Ir(C2H4)2Cp adsorbed on Ir(211) precovered with 5.5 H per nm², 1.82 nm² cell by RPBE//rev-vdW-DF2 (remark: the same calculation in rev-vdW-DF2 missed its lab check on clean surfaces) => formation energy (against Ir(C2H4)2Cp(g)) -0.24 eV, shift in adsorption energy vs. the clean surface (positive if weaker) 2.11 eV
SiO$_2$/4H-SiC(11$\bar{2}$0) interface with one nearby Si atom replaced by C, 2.1 Å into the amorphous SiO2 from interface 2, at a site bonded to 4 O, Fermi level at the VBM of 4H-SiC, against graphite and Si by HISS (remark: one site in one model; includes a wider rearrangement of the stack; its rebonding leaves an atom further out short of a bond; involves a charge that breaks a bond of the interface's own; not converged with the cell's size; its depth differs with its charge; not checked against measurements) => formation energy (q = -2) 12.42 eV
interstitial O near the interface of HfO$_2$/SiO$_2$ on Si(110), 1.1 Å into the amorphous SiO2 from interface 1, the upper (110) face of Si against SiO2, bonded to 2 Si at charge 0, bonded to 2 Si at charge -2, Fermi level at the VBM of Si, against O2 molecules by DFT (r2SCAN) (remark: one site in one model; the defect moves or rebonds away from this site; not checked against measurements) => formation energy (q = 0) -4.22 eV
NH$_2$NH on Ru(10$\bar{1}$5) precovered with 1.8 ethylbenzene molecules per nm², 1.69 nm² cell, PhEt: ethylbenzene by optB88-vdW//rev-vdW-DF2 (remark: the same calculation in rev-vdW-DF2 missed its lab check on clean surfaces) => formation energy referenced to gas-phase NH$_3$ and H$_2$ 0.31 eV
Nb(cyclo[CCHCHCHCH]) adsorbed on Si-terminated NbSi2(10-12) precovered with 15.6 Si per nm², supercell area of 1.53 nm² by rev-vdW-DF2 (remark: this method missed its lab check on clean surfaces; the surface itself rearranges; the layer rearranges into a lower form than its reference; the layer has a lower arrangement that the search missed; the layer is metastable) => ΔE$_f$ (vs. Nb(s), CH$_4$(g), H$_2$(g)) 3.76 eV
gallium substituting for hafnium near the interface of amorphous HfO$_2$ on amorphous InGaZn$_4$O$_7$, 6.0 Å into the amorphous HfO2 from interface 2, at a site bonded to 6 O, Fermi level at the VBM of amorphous InGaZn4O7, against α-Ga and hcp Hf by hybrid DFT (HSE06) (remark: one site in one model; a hybrid's energy for a metal is a doubtful reference; not checked against measurements) => formation energy (q = +2) 4.80 eV, formation energy (q = +1) 4.87 eV, formation energy (q = -1) 8.39 eV
Zr(cyclo[CCHCHCHCH])(N(CH3)2)3 adsorbed on Al-terminated D023-ZrAl3(110) by rev-vdW-DF2 (remark: this method missed its lab check) => E$_{form}$ using solid Zr and CH$_4$, NH$_3$ and H$_2$ gases as references 7.29 eV
CCHCHCHCHC adsorbed on Pt(111) by rev-vdW-DF2 (remark: this method missed its lab check) => formation energy referenced to gas-phase CH$_4$ and H$_2$ 6.06 eV
interstitial O in amorphous In-Zn-O with an In/Zn atomic ratio of 1/2, mean over 4 sites with 2 In + 2 Zn around the defect's anion, Fermi level at the conduction band minimum, against ½O2 by hybrid DFT (HSE06) (remark: a learned potential made the glass; not checked against measurements, and a related check on crystals missed) => defect formation energy, q = -2 -0.44 eV
an interstitial N2 molecule in amorphous Ga-Zn oxide (Ga:Zn = 1:1), mean over sites beside voids, Fermi level at the conduction band minimum, against N2 gas by HISS (remark: a learned potential made the glass; not checked against measurements; without dispersion) => defect formation energy, q = 0 1.08 eV
F interstitial near the SiO$_2$/Si(001) interface (model 2), interface 1, 1.3 Å into the Si, coordinated by 2 Si in charge state +1 and 1 Si in charge state -1, Fermi level at the valence-band maximum of Si, relative to the F$_2$ molecule by hybrid DFT (HSE06) (remark: one site in one model; includes a wider rearrangement of the stack; the defect moves or rebonds away from this site; not checked against measurements) => formation energy (q = 0) -3.22 eV
Cp adsorbed on Mo/Si-terminated tetragonal MoSi2(110) by rev-vdW-DF2 (remark: this method missed its lab check) => formation energy referenced to gas-phase CH$_4$ and H$_2$ 4.83 eV
NH2NH adsorbed on Mo(321) precovered with 7.2 Cl per nm², 1.11 nm² cell by optB88-vdW//rev-vdW-DF2 (remark: the same calculation in rev-vdW-DF2 missed its lab check on clean surfaces) => formation energy referenced to gas-phase NH$_3$ and H$_2$ 0.14 eV, shift in adsorption energy vs. the clean surface (positive if weaker) 0.51 eV